Calculated properties

At the rev-vdW-DF2 level, the reaction Al(hfac)Cl2* → AlCl2* + hfac* on Al/Cu-terminated θ-CuAl2(101) (hfac: hexafluoroacetylacetonate) (remark: this method missed its lab check; the surface itself rearranges; DFT didn't follow the whole path) shows an intrinsic activation energy of the surface step, from the adsorbed reactant of 0.96 eV.
According to r2SCAN+rVV10//rev-vdW-DF2, the reaction Ir(hfac)(CO)2* → Ir(CO)2* + hfac* on Ir(111) precovered with 1.2 hfac per nm² (1.61 nm² cell, hfac: hexafluoroacetylacetonate) (remark: the same calculation in rev-vdW-DF2 missed its lab check on clean surfaces' barriers; the barrier may be too high, as the path starts above the reactants' lowest state; DFT didn't follow the whole path) has an intrinsic activation energy of the surface step, from the adsorbed reactant of 1.02 eV and an E$_{TS}$ − E(gas-phase reactant) of -2.49 eV.